DFT results

[rev-vdW-DF2//r2SCAN+rVV10] a-SiO₂ surface with OH coverage of 4.1 nm⁻², etch step (*O)SiF3 + HF(g) + MeOH(g) → *OH + CH3OH(g) + SiF4(g) (HF breaking the last Si-O back bond, with MeOH as the proton's relay; once the site has reacted with 2 HF), reacting Si initially has nearest neighbors F at 1.56, 1.57 and 1.57 Å and O at 1.60 Å and loses its bond to the one at 1.60 Å, 1.45 nm² cell (remark: not checked against measurements; a better way to the gas may need less; one patch of a glass that a learned potential made; one site of one small amorphous model; the surface is metastable, as it has a lower form): ΔE_des for removal of both gas-phase products = 0.92 eV